* wurtzite GaN (P63mc), Sc on Ga's site next to a vacancy of Ga, charge -1, spin 1, about Cs symmetry, nucleus: Ga with 4 N at 1.92 to 1.95 Å, 1.92 Å from the atom with the most spin, mean of 2 alike: PBEsol on HSE06 geometries e²qQ/h for ⁶⁹Ga 11.4 MHz, site spin magnetisation (Voronoi-cell integration) -0.002 electrons